Na$_{2}$LaReN$_{4}$ in I$\bar{4}$, tetragonal was studied in HSEsol, where its calculated band gap E$_{g}$ equals 2.66 eV.